Crystal	System	Functional	Remark	Initial-state ΔBE(Zn 1s) vs. the Zn mean in the defect-free film [eV]	Initial-state ΔBE(Zn 1s) vs. the same atom without the defect [eV]
amorphous InGaZnO4	Zn atom (bonded to 4 O; 3.78 Å from the defect) at an O vacancy (charge +2; the missing O was bonded to 1 Ga and 3 Zn; nearest metals Zn at 2.1 Å, Zn at 2.6 Å, Zn at 2.7 Å, Ga at 2.9 Å and In at 3.5 Å)	r²SCAN	not checked against measurements; a learned potential made the glass; without the cell's charged background, about 0.2 eV higher per unit of positive charge; with the core hole its sign may differ	0.53	0.09
amorphous In-Zn oxide (In:Zn = 1:3)	Zn atom (bonded to 4 O; to 5 O without the defect; 2.41 Å from the defect) at an O vacancy holding two H (charge +2; as one H on metal and a hydroxyl; the missing O was bonded to 1 In and 3 Zn; nearest metals Zn at 2.0 Å, Zn at 2.3 Å, Zn at 2.4 Å, In at 2.4 Å and Zn at 3.2 Å)	r²SCAN	not checked against measurements; a learned potential made the glass; without the cell's charged background, about 0.2 eV higher per unit of positive charge; with the core hole its sign may differ	0.52	0.30
amorphous indium gallium zinc oxide with an atomic ratio of In:Ga:Zn = 4:1:1	Zn atom (bonded to 5 O; to 4 O without the defect; 3.07 Å from the defect) at an O vacancy holding one H (charge -1; as H on metal; the missing O was bonded to 3 In and 1 Ga; nearest metals In at 1.6 Å, In at 1.7 Å, In at 2.5 Å, In at 3.3 Å and In at 3.4 Å)	r²SCAN	not checked against measurements; a learned potential made the glass; it may ionize in a larger cell; metals trap two of the electrons, and in HSE06 such forms are almost never as stable as charge +1; without the cell's charged background, about 0.2 eV higher per unit of positive charge; with the core hole its sign may differ	-0.47	-0.37